DFT results

crystal, symmetry, expt., method, remark, calculated band gap [eV]
Ti4O7, P-1, "Ti4O7 (phase not stated): optical gap = 0.25 eV (low-temperature phase, absorption onset near 5 um, optical absorption onset)", HSE06, -, 1.50
orthorhombic PrCrB₄, "Pbam, orthorhombic", -, HSE06, 4f levels left out, 0.00
orthorhombic LaNi₂Al₅, "Immm, orthorhombic", -, r2SCAN, -, 0.00
orthorhombic Na₂PdSe₂, "Cmc2₁, orthorhombic", -, HSE06+D3, -, 1.58
LaRhTe, F-43m, -, r2SCANh, -, 1.32
cubic Ta₂NbRe, "Fm3̄m, cubic", -, r2SCAN, -, 0.00
cubic Cu₂CoO₄, "Fd3̄m, cubic", -, HSEsol, -, 1.04
SrAgP, P63/mmc, -, HSE06, -, 0.96
double perovskite Sr₂DyRuO₆, -, -, HSE06, 4f levels left out, 2.38
orthorhombic BaLu₂S₄, "Pnma, orthorhombic", -, HSE06, -, 2.59
tetragonal CuHg₂BS₄, "I4̄, tetragonal", -, HSE06, -, 1.25
monoclinic Ba₅IrAu₂, "C2/c, monoclinic", -, HSE06, -, 0.00
V4SiSe4S4, F-43m, -, HSE06, -, 1.42
orthorhombic BiInSeS₂, "Pnma, orthorhombic", -, HSE06, -, 1.97
BaHo2Te4, Pnma, -, r2SCAN+rVV10, 4f levels left out, 1.02
half-Heusler ZrRhSb, -, -, r2SCANh, -, 1.71